Compound; System; Theory; Remark; Result
clean Ge(001)-2x1; reaction PH3(g) → PH2* + H* (dissociative adsorption) at the two atoms of one dimer (bare Ge and bare Ge), slab model with a 2.56 nm² lateral cell; transition-state theory on rev-vdW-DF2//r2SCAN+rVV10; r2SCAN+rVV10 missed its lab check on barriers; "common logarithm of the barrier-crossing frequency per free site, in s⁻¹, from the gas at 1 Torr and 300 °C 1.5; common logarithm of the barrier-crossing frequency per free site, in s⁻¹, from the gas at 1 Torr and 400 °C 1.6; common logarithm of the barrier-crossing frequency per free site, in s⁻¹, from the gas at 1 Torr and 500 °C 1.7; log10 k (s⁻¹) for barrier crossing from the adsorbed state, 300 °C 5.3; log10 k (s⁻¹) for barrier crossing from the adsorbed state, 400 °C 6.3; log10 k (s⁻¹) for barrier crossing from the adsorbed state, 500 °C 7.1"
Cl-covered Si(001)-2×1; "reaction AsH3(g) + Cl* → AsH2* + HCl(g) (exchange with a surface group; the two bonds swap partners) at a surface Ge atom next to Si, 2.36 nm² cell"; transition-state theory on HSE06-D3(BJ)//r2SCAN+rVV10; not checked against measurements; "common logarithm of the reaction rate in s⁻¹ per open site under 1 Torr of reactant gas at 400 °C -1.7; common logarithm of the reaction rate in s⁻¹ per open site under 1 Torr of reactant gas at 600 °C -0.6; common logarithm of the reaction rate in s⁻¹ per open site under 1 Torr of reactant gas at 800 °C 0.1; common logarithm of the reaction rate in s⁻¹ per open site under 1 Torr of reactant gas at 1000 °C 0.6; log10 k for the surface reaction of the adsorbed reactant (k in s⁻¹, 400 °C) 5.9"